Calculated properties

| Crystal | System | Method | Remark | Vertical level above valence band of amorphous Si3N4 (charge +2 to +1) [eV] | Relaxation energy after the vertical transition (charge +2 to +1) [eV] | Vertical level above valence band of amorphous Si3N4 (charge +1 to +2) [eV] | Relaxation energy after the vertical transition (charge +1 to +2) [eV] | Mass-weighted displacement ΔQ between the charge states (+2/+1) [amu^½ Å] |
|---|---|---|---|---|---|---|---|---|
| an O vacancy near the interface of SiO2 on Si3N4 | 1.4 Å into the amorphous SiO2 from interface 2, at a site bonded to 2 Si | HSE06 | one site in one model; a metastable level; this method missed its lab check | 2.89 | 2.19 | -0.40 | 1.09 | 3.0 |